Computed values

At the DFT (PBEsol) level, intermetallic Sc2CoIn8 (No. 123) shows a DOS within ~0.4 eV of EF of 0.444 states/eV per atom, a VRH shear modulus G of 32.75 GPa, a polycrystalline Young's modulus (Hill) of 85.64 GPa, a c11 of 127.9 GPa, a c12 of 46.65 GPa and a c13 of 48.55 GPa.
According to r2SCAN meta-GGA, intermetallic HfTa2Fe3 (No. 123) (constrained to the NbTa2Fe3 lattice) has a net spin moment of 0.35 μB/atom.
According to PET-OMat-S (machine-learned potential), intermetallic NbRu2Ag (No. 123) has a mean atomic volume of 15.5 Å3/atom.
According to PBEsol0, AuBiTe (gold bismuth telluride) (No. 15) (biaxial ε∥ = +2.4%, (001) plane) has a theoretical smallest direct gap of 1.375 eV, an energy difference ΔE with respect to the unstrained lattice of 8.373 meV/atom and an avg. in-plane stress (+ = tension) of 1.827 GPa.